Si (Fd-3m), ordered alloy with O on 1 of 16 Si sites, neutral Si15O cell of symmetry Imm2, in shear on (111) along [11-2], other stresses relaxed | r²SCAN (remark: the cell distorts with no load, and only one orientation of that was followed) | interatomic distance of the Si-Si neighbours stretched most by the load at 0% strain in shear: 2.299 angstrom | interatomic distance of the Si-Si neighbours stretched most by the load at 1.4% strain in shear: 2.303 angstrom | interatomic distance of the Si-Si neighbours stretched most by the load at 3.5% strain in shear: 2.308 angstrom | interatomic distance of the Si-Si neighbours stretched most by the load at 7% strain in shear: 2.318 angstrom | interatomic distance of the Si-Si neighbours stretched most by the load at 10.5% strain in shear: 2.328 angstrom | interatomic distance of the Si-Si neighbours stretched most by the load at 14% strain in shear: 2.338 angstrom
gaseous CuClBr, name: bromochlorocopper | binary-encounter-Bethe (BEB) theory on Hartree-Fock orbitals with an ωB97M-V threshold (remark: not checked against measurements; Hartree-Fock's electronic state may differ from DFT's) | maximum total electron-impact ionization cross section: 9.88 Å² | electron energy at the ionization cross section maximum: 68 eV
pair of neutral Xe and Hg atoms in vacuum, lowest-lying state found, measured from the free-atom dissociation limit | scalar-relativistic CCSD(T) (remark: not checked against measurements) | E_int at R = 3 Å: 0.454 eV | E_int at R = 3.25 Å: 0.191 eV | E_int at R = 3.5 Å: 0.065 eV | E_int at R = 3.75 Å: 0.008 eV
clean NiAl(110) surface, C atom (bonded to N and 2 C; 3.2 Å above the adsorbate-free surface's top heavy atom) of intact adsorbed benzotriazole, surface coverage 1.08 nm⁻² | r2SCAN+rVV10 | C-N bond distance: 1.37 angstrom | lower end of the C–C bond-length range: 1.39 angstrom | longest C–C bond length: 1.41 angstrom
diamond (C), (N_{C}–V_{C}) defect complex, global-minimum configuration found for each charge state | HSEsol | trace of the relaxation volume tensor for q = -1, E_F at the VBM: -0.2 Å³ | relaxation volume in charge state -1 with the Fermi level at the conduction band minimum: -1.0 Å³ | formation energy shift per percent of tensile biaxial (001) strain, q = -1, at E_F = E_V: 8 meV/% | lowest slope of formation energy vs. tensile strain among defect orientations, uniaxial stress along [110], charge -1, Fermi level at the valence band maximum: -39 meV/% | max. dE_f/dε over orientations (uniaxial stress ∥ [110], tensile ε > 0, q = -1, E_F = E_VBM): 47 meV/%
dried non-crystalline SiO2 with strained, surface-exposed Si and free OH at an areal density of 1.4 nm⁻², reacted AlMe2(OiPr) (inserted into a surface Si-O bond), surface coverage 0.69 nm⁻² | r2SCAN on r2SCAN+rVV10 geometries (remark: one small patch, and a learned potential made the glass; the surface is metastable, as it has a lower form; other products may be lower) | adsorbate-induced vacuum level shift relative to the adsorbate-free surface: -0.72 eV
TaCl5 adsorbed on bare amorphous InGaZnO4, coverage 0.86 per nm², intact | HSE06-D3//r2SCAN+rVV10 (remark: not checked against measurements; partly dissociated, with a bond stretched by over 18%; one small patch, and a learned potential made the glass; a bond of the surface opens) | ΔE_ads (negative means binding): -3.83 eV
perovskite SrTiO3 with 1 C for Ti in 8 formula units, stress-free, space group P1 | r2SCAN+rVV10 (remark: not checked against measurements) | average Sr bond length: 2.732 angstrom | minimum Sr bond distance d_min: 2.498 angstrom | ECoN(Sr): 11.1 | largest Sr displacement magnitude u_max from ideal positions: 0.34 angstrom | average Ti bond length: 1.925 angstrom | minimum Ti bond distance d_min: 1.718 angstrom
wurtzite GaN with Lu on 16.7% of the cation sites, stress-free, one quasi-random Ga40Lu8N48 cell | LDA (remark: not checked against measurements) | ε_⊥(0) relative to c at fixed strain: 10.27 | ε_33^S (static): 11.88
a-Si3N4 with 4.3 NH2/nm² and 4.3 NH/nm², surface Si atom (bonded to 3 N, and to C of the adsorbate; 0.9 Å below the adsorbate-free surface's top heavy atom) beside reacted C2H4 (inserted into a surface Si-N bond), surface coverage 0.86 nm⁻² | r2SCAN ΔSCF on r2SCAN+rVV10 geometries (remark: its lab check passed, but had no case like this; one small patch, and a learned potential made the glass; the surface is metastable, as it has a lower form; other products may be lower) | Si 2p3/2 core-level binding energy (CLBE, from the surface's pre-adsorption vacuum level, aligned to one measured peak): 105.28 eV | ΔBE(Si 2p3/2) vs. the substrate peak: 0.05 eV | Si 2p3/2 initial-state shift vs. the substrate line: -0.19 eV | final-state component of the Si 2p3/2 CLS (referenced to the substrate line): 0.24 eV
Ga2Se3 analogue of monolayer α-In2Se3, ε_biaxial = +4%, optimised from a polar initial guess, 4-coordinated metal side down and 6-coordinated side up | r2SCAN+rVV10 (remark: not checked against measurements; another form is lower than the polar one) | unit cell length a: 3.927 angstrom | thickness from atomic positions (z_max − z_min): 6.15 angstrom | height of the middle anion above the metals' mean: 0.380 Å | OOP 2D polarization (positive when pointing up): -10.27 pC/m | electrostatic potential jump across the slab, top minus bottom vacuum: -1.160 V | mean in-plane 2D stress (positive if tensile): 4.58 N/m
gas-phase reaction SnH2Et2 → SnHEt2 + H | a collision-limit estimate on ωB97M-V//PBE0-D3(BJ) (remark: not checked against measurements) | log10 of the upper limit to the high-pressure-limit rate constant (s⁻¹) at 200 °C: -18.0 | log10 of the upper limit to the high-pressure-limit rate constant (s⁻¹) at 300 °C: -11.9 | log10 of the upper limit to the high-pressure-limit rate constant (s⁻¹) at 400 °C: -7.6
gas-phase dissociative ionization e⁻ + SiMe2(tBu) → SiMe2 + tBu⁺ + 2 e⁻ | ωB97M-V//ωB97X-D3(BJ) (remark: not checked against measurements; unsure, as CCSD(T) disagrees) | E_th (thermochemical, 0 K): 8.76 eV
Ti(CH2)* on Si-terminated TiSi(210) (cell axes b < c < a) | rev-vdW-DF2 | shortest Ti–Si bond length between adsorbate and surface: 2.53 angstrom | minimum Ti(ads)-Ti(surf) bond distance: 2.58 angstrom | shortest C–Si bond length between adsorbate and surface: 2.03 angstrom | shortest C–Ti bond length between adsorbate and surface: 2.34 angstrom | shortest H–Ti bond length between adsorbate and surface: 2.13 angstrom | d_Ti–C of the adsorbed species: 2.21 angstrom
amorphous 4:2:3 indium-gallium-zinc oxide, In atom (bonded to 5 O; 3.64 Å from the defect) at interstitial H (charge -1; as H on metal; nearest metals In at 1.8 Å, Zn at 2.3 Å, In at 2.8 Å, Zn at 3.0 Å and Zn at 3.1 Å) | LAK on r2SCAN geometries (remark: such values missed their lab check, which had only other elements; a learned potential made the glass; usually not the lowest form at this charge) | nuclear quadrupole interaction constant C_Q(¹¹⁵In): 305 MHz
breaking of the Si-O bond in a cluster model of SiO2, Si(OSiH3)(OH)2-OSiH3, on reaction with HCl in the aqueous phase, 3 extra explicit H2O, preassociated etchant at 1 mol/L, alternative to the lowest path found, direct route, no adduct | LC-ωPBE-D3(BJ)/SMD//B3LYP-D4 (remark: this method missed its lab check) | ΔG‡ at 25 °C (maximum rise in G from the reactants or any prior minimum): 92.0 kJ mol⁻¹
clean TiN(100) with adsorbed AlCl3, associative (non-dissociative) adsorption at 0.86 nm⁻² | vdW-DF2 (remark: the same calculation in r2SCAN+rVV10 missed its lab check) | adsorption energy using one-half the total energy of free Al2Cl6 as the zero: -1.77 eV
gas-phase ion-pair formation e⁻ + GeCl3(NMe2) → GeCl3⁻ + NMe2⁺ + e⁻ | B2GP-PLYP-D3(BJ)//ωB97X-D3(BJ) (remark: not checked against measurements; a ground state's spin is unsure; the ion is taken intact, though it has a lower isomer) | E_th (thermochemical, 0 K): 8.15 eV
gaseous B(iPr)Cl2, name: dichloro(isopropyl)borane | r2SCAN-D4//ωB97X-D3(BJ) | adiabatic IE: 9.50 eV
magnesium oxide (MgO) (Fm-3m), point defect Au_{Mg}, defect density 1e20 cm-3, +1 charge state, 2 unpaired spins, electron-phonon scattering not included | r2SCAN + T-matrix and Boltzmann transport (remark: this method missed its lab check on dopants that give free carriers; the defect's scattering is probably a little low; leaves out scattering by the defect's spin or reorientation) | reduction in lattice thermal conductivity at room temperature: 31 % | extra thermal resistivity at room temperature: 8.4 m K/kW
electron-attachment-induced fragmentation of vapor-phase RuCl3(NH2) into RuCl2(NH2)⁻ and neutral Cl | PBE0-D3(BJ)//ωB97X-D3(BJ) (remark: not checked against measurements) | E_th (thermochemical, 0 K): 0.23 eV
alpha-Al2O3 (R-3c), N on O's site next to a vacancy of Al, charge -3, spin 1/2, about C1 symmetry, nucleus: O with 4 Al at 1.84 to 1.99 Å, 2.62 Å from the atom with the most spin | HSE | p-orbital spin population in the atom's PAW sphere: 0.030 electrons
restructured clean m-HfO2(001) after substituting 2 Cl for each of 0.9 O atoms per nm², surface unit cell of 1.05 nm² | RPBE//r2SCAN+rVV10 | change in the vacuum level from the unmodified surface, with potentials aligned deep in the slab: 0.34 eV
tetragonal Hf0.5Zr0.5O2 in P42/nmc with Al at 3.12% and Ga at 3.12% of the cation sites and O vacancies at 1.56% of the O sites for charge neutrality, cell and ions relaxed to zero stress, single Hf15Zr15AlGaO63 SQS cell | r2SCAN+rVV10 | average Bader charge of Al: 2.59 e | average Bader charge of Hf: 2.73 e | average Bader charge of Zr: 2.70 e | average Bader charge of Ga: 1.98 e | average Bader charge of O: -1.36 e
magnesium nickel germanide (MgNiGe) (Pnma) | r2SCAN + spin-orbit coupling (remark: not checked against measurements) | Fermi surface area (both spin channels included): 21.7 Å⁻² | average Fermi velocity: 6.06 ×10⁵ m/s | density of states at the Fermi level: 0.386 states/(eV atom)
initially bare Mo(110), after adsorbing 7.2 S per nm², removal of one surface atom as Mo(g), 0.84 nm² cell | rev-vdW-DF2//r2SCAN+rVV10 (remark: not checked against measurements; an upper bound) | ΔE_removal at the most favorable site found, with any ligands drawn from the surface: 7.81 eV
Cu_6 cluster supported on a WS2 monolayer, lowest-energy structure found, unreacted with the surface | rev-vdW-DF2 (remark: the same calculation in r2SCAN+rVV10 missed its lab check) | average adatom–adatom binding energy per atom of the cluster, isolated-adatom reference (positive = attractive): 1.16 eV | E_detach (one atom to an isolated adatom): 1.87 eV | E_f/atom, referenced to the bulk metal: 1.32 eV | E_b/n relative to isolated gas-phase atoms (positive = bound): 2.28 eV | E_frag (4 + 2 atoms, fragments adsorbed): 2.22 eV | E_frag (3 + 3 atoms, fragments adsorbed): 2.68 eV
aqueous cleavage of the Si-F bond of Si(SiH3)3-F (a cluster model of silicon after a halogen's etch) by HO2⁻ (keeping its O-O bond), 3 additional explicit water molecules, 1 M etchant, associative mechanism | ωB97M-V/SMD//B3LYP-D4 (remark: this method missed its lab check) | electronic energy of the reactant complex relative to the isolated reactants: -39.6 kJ mol⁻¹ | electronic energy ΔE of the first TS (formation of the silicon-oxygen bond) with the isolated reactants as zero: -30.5 kJ mol⁻¹ | relative electronic energy of the adduct intermediate (separated reactants set to zero): -92.3 kJ mol⁻¹ | ΔE(TS2, Si–F cleavage) relative to separated reactants: -60.6 kJ mol⁻¹ | relative electronic energy of the product complex (separated reactants set to zero): -71.2 kJ mol⁻¹
GaAs (F-43m), recoiling As atom, bonded to 4 Ga, 144-atom cell at 0 K, kicked about 3° off [-1-1-1], 3° from pointing at a bonded neighbour, on a line that passes 0.1 Å from the Ga atom 2.5 Å ahead, one trajectory after a recoil of 10.9 eV | RPBE on r2SCAN geometries (remark: not checked against measurements) | trajectory's peak potential energy above that of the defect-free crystal: 7.67 eV
gas-phase dissociation BCl2(OPh)⁻ → BCl2⁻ + OPh | ωB97M-V//ωB97X-D3(BJ) (remark: not checked against measurements) | dissociation energy D_0: 3.58 eV
(2×1) reconstruction of clean Ge(001), band of the antisymmetric deformation of SiH3 bonded to Si (2 modes per cell) at the reacting site after the step Si2H6(g) → Si2H5* + H* (at neighbouring atoms of two dimers in one row (bare Ge and bare Ge)), 2.6 nm² supercell | r2SCAN+rVV10 (remark: the product may have lower forms) | intensity-weighted band center in the harmonic approximation: 929 cm-1 | harmonic vibrational frequency upon H-to-D isotopic substitution: 668 cm-1
aqueous-phase ligand substitution step [Ni(H2O)6]²⁺ + NH3 ⇄ [Ni(NH3)(H2O)5]²⁺ + H2O | ωB97M-V/SMD//B3LYP-D4 with 12 explicit outer waters (remark: this method missed its lab check; the method's mean absolute error on like measurements is 1.8 log units) | log₁₀ K_bind (25 °C): 5.3 | standard Gibbs free energy change for the reaction at 25 °C: -30.3 kJ mol⁻¹